ditantalum silicide (P$\bar{3}$m1, No. 164), -3% biaxial strain in the (10-10) plane | r2SCAN meta-GGA (remark: without LO-TO splitting) | highest-frequency Γ mode without LO–TO splitting: 442 cm^-1
Ga3NPSb (P3m1), at 8 GPa | HSE06 hybrid DFT (remark: without LO-TO splitting) | highest-frequency Γ mode without LO–TO splitting: 623 cm^-1
Sc$_{4}$Se$_{5}$S (Pm, No. 6) | DFT (PBEsol) (remark: without LO-TO splitting) | highest-frequency Γ mode without LO–TO splitting: 333 cm^-1
RaMgPH (P3m1), +0.5% biaxial strain in the (0001) plane | DFT (PBEsol) (remark: without LO-TO splitting) | highest-frequency Γ mode without LO–TO splitting: 928 cm^-1
Zr6NiGa2 (P-62m), at 6 GPa | PET-MAD-S 1.6 (machine-learned potential) (remark: without LO-TO splitting) | highest-frequency Γ mode without LO–TO splitting: 229 cm^-1
LuH2Br (R-3m) | r2SCAN+D3(BJ) (remark: without LO-TO splitting) | highest-frequency Γ mode without LO–TO splitting: 1314 cm^-1
Nb$_{2}$AgC (R$\bar{3}$m, No. 166) | HSE06 hybrid DFT (remark: without LO-TO splitting) | highest-frequency Γ mode without LO–TO splitting: 670 cm^-1
AlB2P3 (P3m1) | DFT (PBEsol) (remark: without LO-TO splitting) | highest-frequency Γ mode without LO–TO splitting: 748 cm^-1
AlMo$_{5}$ (Cmmm, No. 65) | SevenNet-l3i5 (machine-learned potential) (remark: without LO-TO splitting) | highest-frequency Γ mode without LO–TO splitting: 265 cm^-1
Sc3ZnS (Pm-3m) | DFT (PBEsol) (remark: without LO-TO splitting) | highest-frequency Γ mode without LO–TO splitting: 538 cm^-1
Cd$_{2}$Hg$_{2}$ZnSe$_{5}$ (Cm, No. 8), on the lattice of Cd2Hg2ZnS5 | DFT (PBEsol) (remark: without LO-TO splitting) | highest-frequency Γ mode without LO–TO splitting: 266 cm^-1
SrCaIr$_{4}$Ge$_{4}$ (Cmmm, No. 65) | MACE-MPA-0 (machine-learned potential) (remark: without LO-TO splitting) | highest-frequency Γ mode without LO–TO splitting: 227 cm^-1
4H-gallium monoselenide, -1% uniaxial strain along [11-20] | r2SCAN+D3(BJ) (remark: without LO-TO splitting) | highest-frequency Γ mode without LO–TO splitting: 312 cm^-1 [expt.: unstrained GaSe (ε, P-6m2): highest zone-centre phonon = 308 cm⁻¹ (298 K, A1' mode, Raman)]
Ba3O2Se (P-3m1) | r2SCAN meta-GGA (remark: without LO-TO splitting) | highest-frequency Γ mode without LO–TO splitting: 346 cm^-1
Hf2N2O (C2/m) | DFT (PBEsol) (remark: without LO-TO splitting) | highest-frequency Γ mode without LO–TO splitting: 679 cm^-1
Na$_{4}$Be$_{4}$AsP$_{3}$ (I4mm, No. 107), at 6 GPa | r2SCAN meta-GGA (remark: without LO-TO splitting) | highest-frequency Γ mode without LO–TO splitting: 624 cm^-1